Calculated properties

| Crystal | Case | Functional | Remark | Transition-state level on the energy profile, with the gas-phase reactant as zero [eV] |
|---|---|---|---|---|
| reaction Ru(cymene)(tmm)* → Ru(tmm)* + cymene* on Ru(0001) precovered with 7.5 O per nm² | 1.59 nm² cell, cymene: p-cymene, tmm: trimethylenemethane | optB88-vdW//rev-vdW-DF2 | the same calculation in rev-vdW-DF2 missed its lab check on clean surfaces' barriers; the path may rise further; any barrier to entering the layer is left out; only an estimate, as no saddle converged | -0.10 |
| reaction Ir(EtCp)(chd)* → Ir(EtCp)* + chd* on Ir(111) precovered with 5.0 O per nm² | 1.61 nm² cell, chd: 1,3-cyclohexadiene | RPBE//rev-vdW-DF2 | the path may rise further; any barrier to entering the layer is left out; only an estimate, as no saddle converged | 0.65 |
| HCOOH* → HCOO* + H* on Mo(110) precovered with 5.3 I/nm² | slab area 1.12 × 10⁻¹⁴ cm² per cell | r²SCAN+rVV10//rev-vdW-DF2 | the same calculation in rev-vdW-DF2 missed its lab check on clean surfaces' barriers; the layer rearranges into a higher form than its reference, and a lower one may exist; any barrier to entering the layer is left out | -0.70 |
| HCOOH* → HCOO* + H*, Rh(111), 2.5 Me-amd nm⁻² precoverage | 1.57 nm² cell, Me-amd: N,N'-dimethylacetamidinate | r²SCAN+rVV10//rev-vdW-DF2 | the same calculation in rev-vdW-DF2 missed its lab check on clean surfaces' barriers; any barrier to entering the layer is left out; the slab's lower magnetic state isn't used | -0.65 |